First-principles data

According to r²SCAN on HSE06 geometries, a beryllium-on-zirconium substitution in monoclinic ZrO2 (P2_1/c) (charge -1, spin 1/2, about C1 symmetry, nucleus: Zr with 7 O at 2.03 to 2.38 Å, 2.12 Å from the atom with the most spin) (remark: this charge is never the stable one; the isotropic part is numerically unsure by about 3 MHz; the isotropic part lacks core polarization; in a test radical the isotropic part was over 25% off the all-electron value) has an isotropic component of the ⁹¹Zr hyperfine tensor of 17.1 MHz.